Computed values

| Crystal | Symmetry | Case | Theory | Remark | Result |
|---|---|---|---|---|---|
| LuWF6 | Fm-3m | fixed ScWF6 cell | r2SCAN | - | mean distance to the nearest neighbour 2.002 Å; mean distance from the Lu site to its 6 nearest neighbours 2.067 Å |
| Cd2MgSe2Te | P3m1 | - | WC | - | calculated band gap 0.74 eV |
| Pb5STe2Se2 | Imm2 | - | r2SCAN | - | volume 31.1 Å³ per atom |
| Ba2ZnAl | Imm2 | -2.25% biaxial strain in the (100) plane, other dimensions held | PBEsol | doubtful: the k-mesh, or the interpolation on it, may be too coarse | density of states within about 0.2 eV of the Fermi level 0.769 states/eV per atom; mean Fermi velocity 3.635 10⁵ m/s; energy relative to the unstrained cell 7.444 meV/atom |